the vapor-phase ligand metathesis of SiHCl$_3$ with Zn(C$_2$H$_5$)$_2$ giving SiHCl$_2$CH$_2$CH$_3$ and Zn(C$_2$H$_5$)Cl was studied in ωB97X-D3(BJ), where its Si–Cl bond distance (reacting bond, first reactant) equals 2.03 Å, its Mayer bond order (MBO) of the reactive Si–Cl bond in the first reactant equals 1.22, its net charge on the Si atom in reactant 1 by Hirshfeld partitioning equals 0.35 e, its bond distance d(Zn–C) (reactant 2, reacting bond) equals 1.96 Å, its BO_Mayer(Zn–C) of the reacting bond in reactant 2 equals 0.97 and its Zn Hirshfeld charge (reactant 2) equals 0.48 e.

the oxidative addition of SiH$_2$Cl$_2$ to Rh(acac)(CO) to form Rh(SiH$_2$Cl)(acac)Cl(CO) in the gas phase (acac: acetylacetonate) was studied in ωB97X-D3(BJ), where its r_Si–Cl (broken bond, product geometry) equals 2.64 Å, its Mayer bond order between the formerly bonded Si and Cl atoms in the product equals 0.28, its distance between the newly bonded Rh and Si atoms in the product equals 2.28 Å, its product Mayer bond order for the newly created Rh–Si bond equals 0.93, its distance between the newly bonded Rh and Cl atoms in the product equals 2.31 Å and its product Mayer bond order for the newly created Rh–Cl bond equals 0.86.